Computed values

| compound | case | functional | remark | core-level C 1s binding-energy shift (relative to C bonded to O and Ru in gaseous RuCpEt(CO)2) [eV] | initial-state part of the C 1s shift (relative to C bonded to O and Ru in gaseous RuCpEt(CO)2) [eV] | final-state (screening) part of the C 1s shift (relative to C bonded to O and Ru in gaseous RuCpEt(CO)2) [eV] |
|---|---|---|---|---|---|---|
| (101) face of alpha-cristobalite SiO2 carrying 4.9 hydroxyls per square nanometre as single silanols | C atom (in a molecule with no bond to the surface; bonded to O and Ru; one of 2 alike) of intact adsorbed RuCpEt(CO)2, at a coverage of 0.61/nm² | r²SCAN ΔSCF on r²SCAN+rVV10 geometries | not checked against measurements | 0.26 | 0.87 | -0.61 |